* the gas-phase dissociative ionization e⁻ + NEt3 → CH3CHN(CH2CH3)2⁺ + H + 2 e⁻, parent molecule: triethylamine: CCSD(T)//ωB97X-D3(BJ) thermochemical threshold energy at 0 K 8.69 eV
* the gas-phase dissociative ionization e⁻ + InMe(CF3) → InMe⁺ + CF3 + 2 e⁻: B2GP-PLYP-D3(BJ)//ωB97X-D3(BJ) (remark: not checked against measurements) thermochemical threshold energy at 0 K 8.42 eV
* the gas-phase ion-pair formation e⁻ + Hf(NH2)(NMe2)3 → Hf(NMe2)3⁺ + NH2⁻ + e⁻: PBE0-D3(BJ)//ωB97X-D3(BJ) (remark: not checked against measurements) thermochemical threshold energy at 0 K 9.17 eV
* gas-phase ion-pair formation e⁻ + Ru(MeCp)2 → Ru(MeCp)⁺ + MeCp⁻ + e⁻: B2GP-PLYP-D3(BJ)//ωB97X-D3(BJ) (remark: not checked against measurements) thermochemical threshold energy at 0 K 10.06 eV